{"formula": "SiO₂/Si(001) interface", "case": "Si atom (bonded to 4 O at 1.60 to 1.63 Å; bonded to the added O; 3.1 Å into the amorphous SiO2 from the interface) at a Si dangling bond (backed by three O) with added OH (charge 0; 2.6 Å into the amorphous SiO2 from the interface) in a stack", "xc": "r2SCAN ΔSCF on HSE06 geometries", "remark": "atoms' shifts narrowly missed their lab check; one small model of the interface; the frozen core made Si's shifts 12% too large in test molecules; includes this model's interface dipole", "binding-energy shift of the Si 2p photoemission line from its mean position in the defect-free Si interior [eV]": 3.95}
{"formula": "amorphous SiO₂ with a monoclinic HfO₂(001) overlayer", "case": "Si atom (bonded to 4 O at 1.59 to 1.81 Å; 3.5 Å from the defect's centre; 1.8 Å into the amorphous SiO2 from the interface) at an O vacancy with added 2 H (charge +4; 0.5 Å into the amorphous SiO2 from the interface) in a stack", "xc": "PBEsol ΔSCF on HSE06 geometries", "remark": "atoms' shifts narrowly missed their lab check; one small model of the interface; atoms move off their sites; the passivant doesn't stay bonded at the defect; the frozen core made Si's shifts 12% too large in test molecules", "ΔEB(Si 2p) referenced to the average line position inside the a-SiO₂ layer without the defect [eV]": 1.49, "Si 2p core-level shift in the initial-state approximation, relative to the average for atoms inside the amorphous SiO₂ in the absence of the defect [eV]": 2.02, "total minus initial-state Si 2p BE shift, both measured from the mean line inside the amorphous SiO₂ with the defect absent [eV]": -0.53}
{"formula": "N-incorporated SiO₂ on 4H-SiC(112̄0)", "case": "Si atom (bonded to 1 O at 1.64 Å, 2 N at 1.76 to 1.77 Å and 1 C at 1.85 Å; 3.5 Å from the defect's centre; 0.8 Å into the 4H-SiC from the interface) at interstitial H (charge -1; 3.8 Å into the 4H-SiC from the interface) in a stack", "xc": "r2SCAN ΔSCF on HSE06 geometries", "remark": "atoms' shifts narrowly missed their lab check; one small model of the interface; the frozen core made Si's shifts 12% too large in test molecules", "Si 2p CLS vs. the mean BE inside defect-free 4H-SiC [eV]": 0.72}
{"formula": "HfO₂/SiO₂ on a (110)-oriented silicon substrate", "case": "Si atom (bonded to 3 O at 1.63 to 1.71 Å; 1.5 Å from the defect's centre; 1.1 Å into the amorphous SiO2 from the SiO2/HfO2 interface nearest the channel's upper face) at an O vacancy (charge 0; 0.6 Å into the amorphous SiO2 from the SiO2/HfO2 interface nearest the channel's upper face) in a stack", "xc": "r2SCAN ΔSCF on HSE06 geometries", "remark": "atoms' shifts narrowly missed their lab check; one small model of the interface; the frozen core made Si's shifts 12% too large in test molecules", "change in the same atom's Si 2p binding energy on introducing the defect [eV]": -1.54}
{"formula": "Si₄O₅N₂/Si(001) interface", "case": "Si atom (bonded to 2 O at 1.58 to 1.64 Å and 2 N at 1.74 to 1.77 Å; bonded to the added O; 2.0 Å into the amorphous Si4O5N2 from the interface) at a Si dangling bond (backed by two N and one O) with added O (charge -1; 2.7 Å into the amorphous Si4O5N2 from the interface) in a stack", "xc": "HSE06 ΔSCF", "remark": "atoms' shifts narrowly missed their lab check; one small model of the interface; the frozen core made Si's shifts 12% too large in test molecules", "change in the same atom's Si 2p binding energy on introducing the defect [eV]": -0.45}
{"formula": "SiO₂/strained-Si₀.₇₅Ge₀.₂₅(001) (in-plane lattice constant of Si)", "case": "Si atom (bonded to 3 Si at 2.33 to 2.34 Å and 1 Ge at 2.39 Å; 2.9 Å from the defect's centre; 7.8 Å into the Si0.75Ge0.25 from the interface) at interstitial H (charge +1; 8.1 Å into the Si0.75Ge0.25 from the interface) in a stack", "xc": "HSE06 ΔSCF", "remark": "atoms' shifts narrowly missed their lab check; one small model of the interface; the alloy is an ordered stand-in; the frozen core made Si's shifts 12% too large in test molecules", "Si 2p binding energy shift referenced to the average in the interior of defect-free Si₀.₇₅Ge₀.₂₅ [eV]": 0.32}